First-principles data

formula, space group, theory, Drude plasma frequency [eV], root mean square (RMS) electron velocity on the Fermi surface [×10⁵ m/s], ρ·λ [×10⁻¹⁶ Ω m²], minimum plasma energy ħω_p [eV], largest principal value of ωp [eV], ρλ along the most favorable axis [×10⁻¹⁶ Ω m²]
BaV6S8, "R-3, #148", r2SCAN meta-GGA, 1.54, 1.78, 37.7, 1.44, 1.60, 36.5
Y2CoInC, "P4/mmm, #123", r2SCAN meta-GGA, 2.59, 3.04, 25.5, 2.47, 2.64, 24.9
Ba2RhIn2, C2/m, r2SCAN meta-GGA, 2.69, 3.79, 27.7, 1.98, 3.49, 16.4
PrPd2Al, "Pnma, #62", r2SCAN meta-GGA, 2.86, 3.60, 23.2, 2.71, 3.10, 20.1
LaAu4Cd2, "I4/mmm, #139", r2SCAN meta-GGA, 5.01, 7.09, 15.0, 4.91, 5.21, 14.1
CaIrZnSi2, "I-4m2, #119", r2SCAN meta-GGA, 4.40, 5.01, 14.1, 3.97, 4.60, 13.2
Ta2Nb2C3, C2/m, r2SCAN meta-GGA, 4.37, 4.87, 13.3, 3.91, 4.75, 11.8
La3Mg4Pt4, "Immm, #71", r2SCAN meta-GGA, 3.07, 3.89, 21.7, 2.60, 3.59, 17.1